Task: estimate the r2SCAN meta-GGA result for a free-standing 0.77 nm diameter [110] nanowire of AuAl2 (Fm-3m) (11 atoms per repeat, as Al7Au4) (remark: this method missed its lab check on elements' work functions).
Answer: Φ 4.28 eV